| Crystal | System | Method | Result |
|---|---|---|---|
| gaseous AlCl2(NHMe)⁺ | doublet, cation of: dichloro(methylamido)aluminium | ωB97X-D3(BJ) | zero-point energy 1.535 eV |
| gaseous SbHF2⁺ | doublet, rearranged, cation of: difluorohydridoantimony | ωB97X-D3(BJ) | zero-point energy 0.353 eV |
| gaseous Ge(NH2)4 | name: tetraaminogermane | ωB97X-D3(BJ) | zero-point energy 2.839 eV |
| gaseous CHFClBr⁺ | doublet, cation of: bromochlorofluoromethane | ωB97X-D3(BJ) | zero-point energy 0.572 eV; lowest harmonic vibrational frequency 224 cm^-1; harmonic wavenumber of the highest-frequency mode 3190 cm^-1 |
| gaseous Ti(OiPr)4⁺ | doublet, cation of: tetraisopropoxotitanium (TTIP) | ωB97X-D3(BJ) | zero-point energy 10.744 eV |
| gaseous IrOF | name: fluorooxoiridium | ωB97X-D3(BJ) | zero-point energy 0.130 eV |
| gaseous nPrSH⁺ | doublet, cation of: 1-propanethiol | ωB97X-D3(BJ) | zero-point energy 2.805 eV |
| gaseous CH2=C=O⁺ | doublet, cation of: ketene | ωB97X-D3(BJ) | zero-point energy 0.859 eV; lowest harmonic vibrational frequency 417 cm^-1; harmonic wavenumber of the highest-frequency mode 3263 cm^-1 |